Crystal  Symmetry  Functional  Area-weighted mean surface energy from the Wulff construction [J/m²]  Percentage area of the main crystallographic form in the equilibrium habit [%]  Particle flatness (Wulff model)  Elongation of the equilibrium morphology  Sphericity of the equilibrium crystal shape  Formation energy of a 5 nm nanoparticle [eV/atom]
TaZrSi2AsS  #129  r²SCAN  0.74  67  4.31  1  0.66  -0.804